First-principles data

crystal  space group  system  functional  remark  result
Ca2Nb3O8  C2/m  neutral Nb vacancy (site 2 of 2), 26-atom cell  r2SCAN+rVV10  doubtful: a missing or small moment may come from starting with too little spin, or none  density of electronic states g(E) within roughly 0.4 eV on either side of the Fermi level 0.097 states/eV per atom
monoclinic MgSnZn$_2$O$_4$  No. 8  (010) surface plane, thickness t = 6.7 Å  LDA  doubtful: it includes the strain energy of another functional's geometry  surface energy γ 0.63 J/m²
monoclinic Ba$_2$Zr$_3$O$_8$  No. 12  (110) surface plane, thickness t = 5.7 Å  HSE06  -  calculated E$_g$^dir 4.926 eV
ZrCu3  P63/mmc  (10-10) surface, 9.7 Å film  r2SCAN+SOC  -  work function 3.73 eV